DFT results

[ωB97M-V/SMD//B3LYP-D4 with no outer waters] aqueous [MoO(O2)2(H2O)2], distorted pentagonal bipyramidal, singlet, ligand bound by 4 O; ligand, in any protonation state: peroxide: lowest Wiberg bond order from Mo to the ligand's O = 0.71, highest Wiberg bond order from Mo to the ligand's O = 0.75, WBI for the terminal Mo–oxo bond = 1.89, smallest Wiberg bond order among the Mo–OH2 bonds = 0.17, greatest Mo–O_w Wiberg index among the water ligands = 0.29